Task: estimate the HSEsol result for orthorhombic Nb2Ta2AsN3 [No. 25].
Answer: V/N 12.0 A^3/atom

Q: What does r2SCAN give for cubic Zn3HgS4 [No. 215]?
A: The V/N is 21.0 A^3/atom.

Task: estimate the PET-OMat-S (machine-learned potential) result for tetragonal Bi2ZnMgLi2 [No. 115].
Answer: V/N 25.4 A^3/atom

Task: estimate the r2SCAN result for orthorhombic TaNb2MoC4 [No. 25].
Answer: V/N 11.0 A^3/atom